DFT-HSE06 predicts that monoclinic As2 Br1 La5 O10 [#12] has a theoretical direct band gap of 4.44 eV and a theoretical energy gap including spin-orbit interaction of 4.42 eV.
DFT-HSE06 predicts that TbNiNpO6 [P-31c] (remark: 4f levels left out) has a theoretical direct band gap of 2.54 eV and a theoretical energy gap including spin-orbit interaction of 2.28 eV.
DFT-HSE06 predicts that Li3AcP2 [P-3m1] has a theoretical direct band gap of 1.56 eV, a theoretical energy gap including spin-orbit interaction of 1.24 eV and a theoretical min. direct gap (incl. SOC) of 1.46 eV.
DFT-HSE06 gives triclinic Au1 Ba1 F6 [#2] a theoretical direct band gap of 2.65 eV and a theoretical energy gap including spin-orbit interaction of 2.53 eV.
DFT-HSE06 predicts that Ba2SrPbSe4 [P2/m] has a theoretical direct band gap of 2.95 eV, a theoretical energy gap including spin-orbit interaction of 2.49 eV and a theoretical min. direct gap (incl. SOC) of 2.54 eV.
DFT-HSE06 predicts that monoclinic K3 Pm1 Pr2 Se6 [#12] (remark: 4f levels left out) has a theoretical direct band gap of 3.05 eV.
DFT-r2SCAN predicts that LiPuO3 [Pnma] has a theoretical direct band gap of 0.56 eV and a theoretical energy gap including spin-orbit interaction of 0.61 eV.
DFT-HSE06 gives tetragonal Be2 Gd2 Ge1 O7 [#113] a theoretical direct band gap of 6.33 eV.
DFT-HSE06 gives hexagonal Ba4 Cl2 Ge3 S9 [#173] a theoretical direct band gap of 3.82 eV and a theoretical energy gap including spin-orbit interaction of 3.77 eV. As measured, it has a band gap of 2.91 eV (hexagonal).
r2SCAN+U predicts that Fr3NpF7 [Cm] has a theoretical direct band gap of 2.76 eV and a theoretical energy gap including spin-orbit interaction of 2.62 eV.
DFT-HSE06 predicts that orthorhombic Ba1 Fe2 Nd1 O5 [#51] (remark: 4f levels left out) has a theoretical direct band gap of 1.84 eV.
DFT-HSE06 predicts that NaCdPO4 [Pnma] has a theoretical direct band gap of 4.90 eV and a theoretical energy gap including spin-orbit interaction of 4.89 eV.
r2SCAN+U gives triclinic Cd2 Fe1 Np1 O6 [#2] a theoretical direct band gap of 1.10 eV and a theoretical energy gap including spin-orbit interaction of 0.69 eV.
DFT-HSE06 predicts that monoclinic F7 K3 Sr1 [#8] has a theoretical direct band gap of 2.68 eV.
DFT-HSE06 gives hexagonal Pb1 S1 [#194] a theoretical direct band gap of 1.93 eV, a theoretical energy gap including spin-orbit interaction of 1.15 eV and a theoretical min. direct gap (incl. SOC) of 1.15 eV. Experimentally, Pb1 S1 (NaCl type, Fm-3m) has a band gap of 0.42 eV (300 K, direct). Experimentally, Pb1 S1 (rocksalt, Fm-3m) has a smallest direct gap of 0.41 eV (300 K).
DFT-HSE06 predicts that Cs2CeAg2Te4 [C2/m] has a theoretical direct band gap of 1.07 eV, a theoretical energy gap including spin-orbit interaction of 0.63 eV and a theoretical min. direct gap (incl. SOC) of 0.91 eV.
DFT-HSE06 predicts that orthorhombic CsPbBr3 has a theoretical direct band gap of 2.64 eV, a theoretical energy gap including spin-orbit interaction of 1.50 eV and a theoretical min. direct gap (incl. SOC) of 1.50 eV.
DFT-HSE06 predicts that hexagonal I3 Na1 Sr1 [#174] has a theoretical direct band gap of 4.76 eV, a theoretical energy gap including spin-orbit interaction of 4.15 eV and a theoretical min. direct gap (incl. SOC) of 4.43 eV.
DFT-HSE06 gives monoclinic B2 Ba1 O5 Sr1 [#14] a theoretical direct band gap of 6.04 eV and a theoretical energy gap including spin-orbit interaction of 6.04 eV.
r2SCAN+rVV10 predicts that monoclinic As1 I2 Sb1 Sr4 [#10] has a theoretical direct band gap of 1.37 eV and a theoretical energy gap including spin-orbit interaction of 1.29 eV.
DFT-HSE06 gives tetragonal Bi2 Cl1 O4 Tb1 [#123] (remark: 4f levels left out) a theoretical direct band gap of 2.76 eV, a theoretical energy gap including spin-orbit interaction of 2.23 eV and a theoretical min. direct gap (incl. SOC) of 2.62 eV.
DFT-r2SCAN predicts that triclinic Ca2 Cl2 O10 Pt1 Te4 [#2] has a theoretical direct band gap of 2.71 eV and a theoretical energy gap including spin-orbit interaction of 2.41 eV.
DFT-HSE06 gives trigonal Ge4 K2 O7 [#164] a theoretical direct band gap of 4.62 eV and a theoretical energy gap including spin-orbit interaction of 4.35 eV.
DFT-HSE06 predicts that tetragonal Na2 S4 W1 [#121] has a theoretical direct band gap of 2.05 eV, a theoretical energy gap including spin-orbit interaction of 2.05 eV and a theoretical min. direct gap (incl. SOC) of 2.05 eV.
DFT-HSE06 predicts that triclinic CeP5O14 has a theoretical direct band gap of 4.75 eV.
DFT-HSE06 predicts that monoclinic Ba2 S4 Ti1 [#11] has a theoretical direct band gap of 3.32 eV and a theoretical energy gap including spin-orbit interaction of 3.30 eV.
DFT-HSE06 predicts that triclinic Br8 Li2 Pb1 U1 [#2] has a theoretical direct band gap of 2.78 eV.
DFT-HSE06 gives monoclinic As3 Ba3 Y1 [#14] a theoretical direct band gap of 2.05 eV and a theoretical energy gap including spin-orbit interaction of 1.95 eV.
DFT-HSE06 predicts that hexagonal Cl3 Eu1 O12 [#176] has a theoretical direct band gap of 2.09 eV.
DFT-HSE06 gives orthorhombic Ca2 Ir1 O4 [#65] a theoretical direct band gap of 1.37 eV.
DFT-HSE06 predicts that monoclinic K3 Np1 Se6 Ti2 [#12] has a theoretical direct band gap of 1.38 eV.
r2SCAN+U predicts that NaLiMn(CO3)(PO4) [P21] has a theoretical direct band gap of 1.45 eV.